Calculated properties

α-quartz silicon(IV) oxide, V(O)–V(Si) complex, charge -1, spin 1/2, about C1 symmetry, nucleus: O with 2 Si at 1.67 Å, part of the defect, 2.77 Å from the atom with the most spin
functional: DD-PBE0 on HSE06 geometries
¹⁷O Fermi contact term: 1.23 MHz
oxygen-17 anisotropic hyperfine constant b, defined by A∥ = a + 2b: -0.23 MHz
quadrupolar coupling constant χ of oxygen-17: -8.22 MHz
site spin magnetisation (Voronoi-cell integration): -0.002 electrons

baddeleyite-type hafnium(IV) oxide, Al(Hf), charge +1, spin 1, about C1 symmetry, nucleus: O with 1 Al at 2.10 Å and 2 Hf at 2.25 to 2.36 Å, with the most spin
functional: PBEsol on HSE06 geometries
remark: a lower, rearranged state exists
¹⁷O Fermi contact term: -12.7 MHz
oxygen-17 anisotropic hyperfine constant b, defined by A∥ = a + 2b: -38.2 MHz
quadrupolar coupling constant χ of oxygen-17: -7.00 MHz
site spin magnetisation (Voronoi-cell integration): 0.660 electrons